Simulation summary

## rutile (TiO2), manganese dopant on a titanium site, N↑ − N↓ equivalent to 4 μB at q = -1 and 5 μB at q = -2
DD-r²SCAN + one-dimensional multiphonon theory with HSE06 coupling results
remark: depends on the cell's size; from an extrapolated curve; such values missed their lab check badly, and real capture can be far faster
direct multiphonon capture cross-section at 300 K (electron capture at charge -1): 1.3e-15 cm²